{"compound": "a single Pd adatom on bare TiC(100)", "method": "r2SCAN+rVV10", "d_min(adatom–C) at the saddle point of the lowest-energy hopping path [Å]": 2.23, "transition-state height above the clean surface's topmost atom, for the lowest-barrier hop [Å]": 1.77, "QTAIM (Bader) charge at the saddle point of the lowest-barrier hop [e]": -0.05, "unsigned Hirshfeld spin moment of the adatom in the transition state for the easiest hop [μB]": 0.00}